[r2SCAN] amorphous mixed oxide of indium, gallium and zinc in the atomic proportions 1:4:1, O atom (bonded to 2 Ga and 1 Zn; to 2 Ga and 2 Zn without the defect; 2.71 Å from the defect) at an O vacancy holding two H (charge 0; as two H on metals; the missing O was bonded to 1 In, 1 Ga and 2 Zn; nearest metals Zn at 1.9 Å, Zn at 2.0 Å, In at 2.2 Å, Ga at 2.3 Å and Ga at 3.6 Å) (remark: such values missed their lab check; a learned potential made the glass; includes a lasting rearrangement of the glass): quadrupole coupling C_Q of ¹⁷O = 5.05 MHz, field-gradient asymmetry η = 0.59
[HSE06 on r²SCAN geometries] amorphous oxide of In and Ga in the atomic ratio 1:2, O atom (bonded to 2 In and 1 Ga; 2.93 Å from the defect) at interstitial H (charge -1; as a hydroxyl; nearest metals Ga at 2.4 Å, Ga at 2.5 Å, Ga at 2.8 Å, In at 2.9 Å and In at 3.2 Å) (remark: such values missed their lab check; a learned potential made the glass; metals trap two of the electrons, and in HSE06 such forms are almost never as stable as charge +1; includes a lasting rearrangement of the glass): quadrupole coupling C_Q of ¹⁷O = 5.56 MHz